Computed values

Within r²SCAN+rVV10, Cs2CuSb [Cmcm] is found to have an electron density-of-states effective mass of 0.90 m₀, a conduction-band effective DOS at 300 K of 2.1e+19 cm⁻³, a gap to the next-higher conduction band of 0.40 eV, a hole effective mass mp* of 2.3 m₀, a density of states effective mass of holes of 2.5 m₀ and a valence-band effective DOS at 300 K of 9.9e+19 cm⁻³.
C12H14O7 [P21] was studied in r²SCAN+rVV10, where its electron density-of-states effective mass equals 19 m₀, its conduction-band effective DOS at 300 K equals 2.1e+21 cm⁻³, its gap to the next-higher conduction band equals 0.00 eV, its hole effective mass mp* equals 20 m₀, its density of states effective mass of holes equals 16 m₀ and its valence-band effective DOS at 300 K equals 1.6e+21 cm⁻³.
Within r²SCAN+U, NiP2TeO8 [P-1] is found to have an electron density-of-states effective mass of 16 m₀, a conduction-band effective DOS at 300 K of 1.6e+21 cm⁻³, an energy of the next same-spin conduction band above the lowest conduction band of 0.20 eV, a hole effective mass mp* of 3.1 m₀, a density of states effective mass of holes of 3.0 m₀ and a valence-band effective DOS at 300 K of 1.3e+20 cm⁻³.
Within DFT (r2SCAN), CsEr2Cu3Se5 [Cmcm] is found to have an electron density-of-states effective mass of 0.81 m₀, a conduction-band effective DOS at 300 K of 1.8e+19 cm⁻³, a gap to the next-higher conduction band of 0.00 eV, a hole effective mass mp* of 1.1 m₀, a density of states effective mass of holes of 1.3 m₀ and a valence-band effective DOS at 300 K of 3.9e+19 cm⁻³.
Within r²SCAN+rVV10, Cl4O2PuRb2 [C2/m] is found to have an electron density-of-states effective mass of 16 m₀, a conduction-band effective DOS at 300 K of 1.6e+21 cm⁻³, an energy of the next same-spin conduction band above the lowest conduction band of 0.17 eV, a hole effective mass mp* of 3.5 m₀, a density of states effective mass of holes of 5.0 m₀ and a valence-band effective DOS at 300 K of 2.8e+20 cm⁻³.
rubidium lead oxide (Rb2PbO3) [Pnma] was studied in DFT (r2SCAN), where its electron density-of-states effective mass equals 0.50 m₀, its conduction-band effective DOS at 300 K equals 8.9e+18 cm⁻³, its gap to the next-higher conduction band equals 0.60 eV, its hole effective mass mp* equals 10 m₀, its density of states effective mass of holes equals 11 m₀ and its valence-band effective DOS at 300 K equals 9.7e+20 cm⁻³.
ZnInVF6 [C2] was studied in r²SCAN+U, where its electron density-of-states effective mass equals 10 m₀, its conduction-band effective DOS at 300 K equals 8.1e+20 cm⁻³, its energy of the next same-spin conduction band above the lowest conduction band equals 1.66 eV, its energy distance to the bottom of the conduction band of opposite spin equals 1.30 eV, its hole effective mass mp* equals 5.2 m₀ and its density of states effective mass of holes equals 4.4 m₀.
barium calcium telluride (Ba5CaTe6) [C2/m] was studied in r²SCAN+rVV10, where its electron density-of-states effective mass equals 0.97 m₀, its conduction-band effective DOS at 300 K equals 2.4e+19 cm⁻³, its gap to the next-higher conduction band equals 0.36 eV, its hole effective mass mp* equals 0.67 m₀, its density of states effective mass of holes equals 1.4 m₀ and its valence-band effective DOS at 300 K equals 4e+19 cm⁻³.
Within r²SCAN+rVV10, cadmium zinc telluride (Cd2ZnTe3) [Cc] is found to have an electron density-of-states effective mass of 0.10 m₀, a conduction-band effective DOS at 300 K of 8e+17 cm⁻³, a gap to the next-higher conduction band of 0.72 eV, a hole effective mass mp* of 0.56 m₀, a density of states effective mass of holes of 1.4 m₀ and a valence-band effective DOS at 300 K of 4.1e+19 cm⁻³.
Ba4Mn3HfO12 [R-3m] was studied in r²SCAN+U, where its electron density-of-states effective mass equals 16 m₀, its conduction-band effective DOS at 300 K equals 1.6e+21 cm⁻³, its energy of the next same-spin conduction band above the lowest conduction band equals 0.00 eV, its hole effective mass mp* equals 3.0 m₀, its density of states effective mass of holes equals 2.4 m₀ and its valence-band effective DOS at 300 K equals 9.6e+19 cm⁻³.
potassium cobalt iodide (KCoI3) [P63/mmc] was studied in r²SCAN+U+rVV10, where its electron density-of-states effective mass equals 7.0 m₀, its conduction-band effective DOS at 300 K equals 4.7e+20 cm⁻³, its energy of the next same-spin conduction band above the lowest conduction band equals 0.00 eV, its hole effective mass mp* equals 1.1 m₀, its density of states effective mass of holes equals 1.1 m₀ and its valence-band effective DOS at 300 K equals 2.7e+19 cm⁻³.
C4H12GaNO [P21/c] was studied in r²SCAN+rVV10, where its electron density-of-states effective mass equals 0.81 m₀, its conduction-band effective DOS at 300 K equals 1.8e+19 cm⁻³, its gap to the next-higher conduction band equals 0.63 eV, its density of states effective mass of holes equals 26 m₀, its valence-band effective DOS at 300 K equals 3.4e+21 cm⁻³ and its energy separation between the two highest valence bands equals 0.00 eV.
Within r²SCAN+U, C2CrO6Rb [R-3] is found to have an electron density-of-states effective mass of 7.2 m₀, a conduction-band effective DOS at 300 K of 4.9e+20 cm⁻³, an energy of the next same-spin conduction band above the lowest conduction band of 0.35 eV, an energy distance to the bottom of the conduction band of opposite spin of 0.71 eV, a hole effective mass mp* of 6.4 m₀ and a density of states effective mass of holes of 14 m₀.
Within r²SCAN+U+rVV10, NaAgMn2Br6 [R3] is found to have an electron density-of-states effective mass of 0.23 m₀, a conduction-band effective DOS at 300 K of 2.8e+18 cm⁻³, an energy of the next same-spin conduction band above the lowest conduction band of 0.56 eV, an energy distance to the bottom of the conduction band of opposite spin of 0.03 eV, a hole effective mass mp* of 3.0 m₀ and a density of states effective mass of holes of 2.8 m₀.
Within r²SCAN+rVV10, RbHIBr [Pm] is found to have an electron density-of-states effective mass of 0.46 m₀, a conduction-band effective DOS at 300 K of 7.8e+18 cm⁻³, a gap to the next-higher conduction band of 0.46 eV, a hole effective mass mp* of 1.0 m₀, a density of states effective mass of holes of 4.7 m₀ and a valence-band effective DOS at 300 K of 2.5e+20 cm⁻³.
Within r²SCAN+rVV10, Br2Gd2Ge [P-3m1] is found to have an electron density-of-states effective mass of 1.0 m₀, a conduction-band effective DOS at 300 K of 2.6e+19 cm⁻³, an energy of the next same-spin conduction band above the lowest conduction band of 0.00 eV, a hole effective mass mp* of 1.5 m₀, a density of states effective mass of holes of 2.5 m₀ and a valence-band effective DOS at 300 K of 9.8e+19 cm⁻³.
Within r²SCAN+rVV10, C3H4N6O4 [Pna21] is found to have an electron density-of-states effective mass of 12 m₀, a conduction-band effective DOS at 300 K of 1.1e+21 cm⁻³, a gap to the next-higher conduction band of 0.00 eV, a hole effective mass mp* of 4.7 m₀, a density of states effective mass of holes of 4.2 m₀ and a valence-band effective DOS at 300 K of 2.2e+20 cm⁻³.
CrPSe4 [P-1] was studied in r²SCAN+rVV10, where its electron density-of-states effective mass equals 2.6 m₀, its conduction-band effective DOS at 300 K equals 1.1e+20 cm⁻³, its energy of the next same-spin conduction band above the lowest conduction band equals 0.34 eV, its hole effective mass mp* equals 3.0 m₀, its density of states effective mass of holes equals 5.3 m₀ and its valence-band effective DOS at 300 K equals 3e+20 cm⁻³.
thulium copper tungsten oxide (TmCuW2O8) [P2/c] was studied in DFT (r2SCAN), where its electron density-of-states effective mass equals 4.7 m₀, its conduction-band effective DOS at 300 K equals 2.6e+20 cm⁻³, its gap to the next-higher conduction band equals 0.00 eV, its hole effective mass mp* equals 3.1 m₀, its density of states effective mass of holes equals 3.2 m₀ and its valence-band effective DOS at 300 K equals 1.4e+20 cm⁻³.
Within r²SCAN+U, Ca2NiO6Sb [P-1] is found to have an electron density-of-states effective mass of 6.5 m₀, a conduction-band effective DOS at 300 K of 4.1e+20 cm⁻³, an energy of the next same-spin conduction band above the lowest conduction band of 0.00 eV, an energy distance to the bottom of the conduction band of opposite spin of 1.42 eV, a hole effective mass mp* of 1.2 m₀ and a density of states effective mass of holes of 0.95 m₀.
Within DFT (r2SCAN), Ca2F2Te [I4/mmm] is found to have an electron density-of-states effective mass of 2.8 m₀, a conduction-band effective DOS at 300 K of 1.2e+20 cm⁻³, a gap to the next-higher conduction band of 1.66 eV, a hole effective mass mp* of 0.53 m₀, a density of states effective mass of holes of 4.2 m₀ and a valence-band effective DOS at 300 K of 2.1e+20 cm⁻³.
dibismuth triselenide (Bi2Se3) [C2/m] was studied in r²SCAN+rVV10, where its electron density-of-states effective mass equals 0.36 m₀, its conduction-band effective DOS at 300 K equals 5.4e+18 cm⁻³, its gap to the next-higher conduction band equals 1.00 eV, its hole effective mass mp* equals 0.87 m₀, its density of states effective mass of holes equals 1.8 m₀ and its valence-band effective DOS at 300 K equals 6.3e+19 cm⁻³. Measurements on Bi2Se3 (R-3m) find a hole mass of 0.12 m_e.
B3Ba4KO9 [Ama2] was studied in DFT (r2SCAN), where its electron density-of-states effective mass equals 0.58 m₀, its conduction-band effective DOS at 300 K equals 1.1e+19 cm⁻³, its gap to the next-higher conduction band equals 0.62 eV, its hole effective mass mp* equals 8.7 m₀, its density of states effective mass of holes equals 5.7 m₀ and its valence-band effective DOS at 300 K equals 3.4e+20 cm⁻³.
Within DFT (r2SCAN), BaCu4S2Se [P4/mmm] is found to have an electron density-of-states effective mass of 0.78 m₀, a conduction-band effective DOS at 300 K of 1.7e+19 cm⁻³, a gap to the next-higher conduction band of 0.69 eV, a hole effective mass mp* of 0.99 m₀, a density of states effective mass of holes of 4.3 m₀ and a valence-band effective DOS at 300 K of 2.2e+20 cm⁻³.
Sr2CaPbBr8 [P2/m] was studied in r²SCAN+rVV10, where its electron density-of-states effective mass equals 2.5 m₀, its conduction-band effective DOS at 300 K equals 9.9e+19 cm⁻³, its gap to the next-higher conduction band equals 0.24 eV, its hole effective mass mp* equals 1.1 m₀, its density of states effective mass of holes equals 1.2 m₀ and its valence-band effective DOS at 300 K equals 3.2e+19 cm⁻³.
AgBiGe2S6 [C2/c] was studied in DFT (r2SCAN), where its electron density-of-states effective mass equals 1.0 m₀, its conduction-band effective DOS at 300 K equals 2.5e+19 cm⁻³, its gap to the next-higher conduction band equals 0.51 eV, its hole effective mass mp* equals 0.91 m₀, its density of states effective mass of holes equals 0.95 m₀ and its valence-band effective DOS at 300 K equals 2.3e+19 cm⁻³.
Cl2Cs2K2O [I4/mmm] was studied in r²SCAN+rVV10, where its electron density-of-states effective mass equals 0.45 m₀, its conduction-band effective DOS at 300 K equals 7.7e+18 cm⁻³, its gap to the next-higher conduction band equals 0.56 eV, its hole effective mass mp* equals 1.9 m₀, its density of states effective mass of holes equals 6.0 m₀ and its valence-band effective DOS at 300 K equals 3.7e+20 cm⁻³.
Within r²SCAN+rVV10, strontium magnesium arsenide (Sr2MgAs2) [Cmc21] is found to have an electron density-of-states effective mass of 0.49 m₀, a conduction-band effective DOS at 300 K of 8.6e+18 cm⁻³, a gap to the next-higher conduction band of 0.55 eV, a hole effective mass mp* of 0.98 m₀, a density of states effective mass of holes of 0.99 m₀ and a valence-band effective DOS at 300 K of 2.5e+19 cm⁻³.
CaBePH [P3m1] was studied in DFT (r2SCAN), where its electron density-of-states effective mass equals 1.5 m₀, its conduction-band effective DOS at 300 K equals 4.6e+19 cm⁻³, its gap to the next-higher conduction band equals 1.78 eV, its hole effective mass mp* equals 0.47 m₀, its density of states effective mass of holes equals 0.46 m₀ and its valence-band effective DOS at 300 K equals 7.9e+18 cm⁻³.
neodymium magnesium iridium oxide (Nd2MgIrO6) [P21/c] was studied in DFT (r2SCAN), where its electron density-of-states effective mass equals 9.2 m₀, its conduction-band effective DOS at 300 K equals 7e+20 cm⁻³, its energy of the next same-spin conduction band above the lowest conduction band equals 0.00 eV, its hole effective mass mp* equals 5.5 m₀, its density of states effective mass of holes equals 11 m₀ and its valence-band effective DOS at 300 K equals 9.1e+20 cm⁻³.
cesium scandium tantalum oxide (Cs3ScTa2O8) [P-3m1] was studied in DFT (r2SCAN), where its electron density-of-states effective mass equals 2.9 m₀, its conduction-band effective DOS at 300 K equals 1.2e+20 cm⁻³, its gap to the next-higher conduction band equals 0.00 eV, its hole effective mass mp* equals 3.9 m₀, its density of states effective mass of holes equals 13 m₀ and its valence-band effective DOS at 300 K equals 1.2e+21 cm⁻³.
Within DFT (r2SCAN), lithium yttrium plutonium sulfide (Li3Y2PuS6) [C2/m] is found to have an electron density-of-states effective mass of 11 m₀, a conduction-band effective DOS at 300 K of 9.8e+20 cm⁻³, an energy of the next same-spin conduction band above the lowest conduction band of 0.00 eV, an energy distance to the bottom of the conduction band of opposite spin of 0.41 eV, a hole effective mass mp* of 44 m₀ and a density of states effective mass of holes of 12 m₀.